Crystal & Symmetry & System & Functional & Remark & Result \\
\hline
Ir2BiO6 & P-31m & - & r2SCAN & not the ground state & D(E) averaged from about 0.2 eV below to about 0.2 eV above E$_{F}$ 0.327 states/eV per atom; spin polarization P close to the Fermi level -44.48 %; largest on-site spin moment 0.588 μ_B \\
trigonal Ge$_{7}$SiC$_{4}$ & P3m1, trigonal & neutral Si-on-Ge antisite defect (site 5 of 7), 36-atom supercell & HSE06 & - & D(E) averaged from about 0.4 eV below to about 0.4 eV above E$_{F}$ 0.141 states/eV per atom \\
rhombohedral VIn$_{3}$O$_{6}$ & R3, rhombohedral & - & MACE-MPA-0 (machine-learned potential) & - & shear modulus (VRH average) 60.53 GPa; aggregate Young's modulus Y (VRH) 161.3 GPa; largest normal-mode wavenumber at the simulation cell's Brillouin-zone center 591.7 1/cm; formation energy referenced to the R-3c phases of In$_{2}$O$_{3}$ and V$_{2}$O$_{3}$ 31.80 meV atom⁻¹; Poisson's ratio from the Hill-averaged bulk and shear moduli 0.332; longitudinal wave speed c$_{L}$ in a polycrystal 6.069 km/s \\
SrAg$_{2}$In$_{5}$ & - & (010)-oriented film, thickness: approx. 12 Å, indexing: ordered cell & N12 & - & work function 3.66 eV \\
rhombohedral Rb$_{2}$AuCl & R-3m, rhombohedral & - & optB86b-vdW & - & calculated maximum gap around the Fermi energy 2.733 eV; calculated E$_{LUMO}$ − E$_{HOMO}$ 2.733 eV \\
tetragonal Sr$_{2}$CoO$_{2}$Cl$_{2}$ & I4/mmm, tetragonal & neutral Cl vacancy, 35-atom supercell, referenced to the pure elements & PBEsol & - & defect formation enthalpy ΔH$_{f}$ 3.19 eV \\
tetragonal YPd$_{3}$Au$_{4}$ & I4/mmm, tetragonal & (100) surface plane, 4.1 Å slab & HSE12 & - & calculated band gap E$_{g}$ 0.00 eV \\
rhombohedral Tl$_{2}$MnGeCl$_{6}$ & R-3, rhombohedral & neutral Ge-on-Tl antisite defect, 30-atom supercell, referenced to the pure elements & vdW-DF2 & not the ground state; doubtful: it includes the strain energy of another functional's geometry & defect formation enthalpy ΔH$_{f}$ 2.90 eV \\
Mg2Zn3SSe4 & R3m & Bi substituting for Mg (site 2 of 2), 1 in 8 & PBEsol & doubtful: the moment doesn't fit the electron count, so bands are partly filled on this k-mesh & calculated maximum gap around the Fermi energy 1.218 eV; calculated E$_{LUMO}$ − E$_{HOMO}$ 0.000 eV \\
orthorhombic ZrNb$_{2}$Pt & Ama2, orthorhombic & - & r2SCAN & - & formation energy -0.53 eV/atom \\
La2FeSnO6 & R-3 & (11-20) surface, 8.7 Å film & HSE06 & not the ground state; doubtful: the cell's symmetry or starting geometry may have kept it from a lower structure & work function 4.67 eV \\
ilmenite CdSnO3 & R-3 & Fe substituting for Sn, 1 in 8 & PBEsol+U & - & net spin magnetic moment per cell 4 μ_B; largest on-site spin moment 3.885 μ_B \\
Hg4SSe3 & Pmn21 & P substituting for Se (site 2 of 2), 1 in 12 & PBEsol & doubtful & net spin magnetic moment per cell 0.417 μ_B; largest on-site spin moment 0.051 μ_B \\
tetragonal Ti$_{2}$Pd$_{9}$Al & P4/mmm, tetragonal & Ga at the Al position, 1 of 4 replaced & PBEsol & - & D(E) averaged from about 0.4 eV below to about 0.4 eV above E$_{F}$ 0.490 states/eV per atom \\
rhombohedral NdTlSe$_{2}$ & R-3m, rhombohedral & (11-20) surface plane, 4.2 Å slab & PBEsol & not the ground state & largest on-site spin moment 2.979 μ_B \\
trigonal BaCaAu$_{2}$As$_{2}$ & P-3m1, trigonal & neutral Ba self-interstitial, 24-atom supercell & HSE06 & doubtful: a label or description may not fit the structure that was computed & calculated maximum gap around the Fermi energy 0.521 eV; calculated E$_{LUMO}$ − E$_{HOMO}$ 0.521 eV \\
trigonal InAuCuBi & P3m1, trigonal & - & PBEsol & - & calculated band gap E$_{g}$ 0.00 eV \\
Y2Ge5 & Pmmn & (100) surface, 5.8 Å film & PBEsol & - & work function 3.82 eV \\
tetragonal Ba$_{2}$Cu$_{3}$Se$_{2}$O$_{2}$ & I4/mmm, tetragonal & (100) surface plane, 6.0 Å slab & HSE06 & doubtful & D(E) averaged from about 0.2 eV below to about 0.2 eV above E$_{F}$ 0.146 states/eV per atom \\
monoclinic H$_{6}$AlO$_{4}$Br & C2/c, monoclinic & Cl at the Br position, 1 of 4 replaced & HSE06 & - & unit-cell parameter a 9.022 Å; b-axis lattice constant 13.55 Å; c lattice constant 5.175 Å; mean distance between the dopant and its 6 nearest neighbours 2.351 Å; change in cell volume per atom -1.518 % \\
Ti4NbCN4 & R-3m & neutral Ti vacancy (next to 6 N), 40-atom cell, from the pure elements & r2SCAN & - & defect formation enthalpy ΔH$_{f}$ 3.29 eV \\
Mg2Co2Si & P4/mbm & - & PBEsol & - & average volume per atom 13.9 Å³/atom \\
Mg6AlO8 & Fm-3m & neutral O vacancy (5-fold site), 60-atom cell, from the pure elements & HSE06 & doubtful: it includes the strain energy of another functional's geometry & defect formation enthalpy ΔH$_{f}$ -1.50 eV \\
Zr6Al2P & P-62m & - & HSE06 & - & D(E) averaged from about 0.2 eV below to about 0.2 eV above E$_{F}$ 0.617 states/eV per atom \\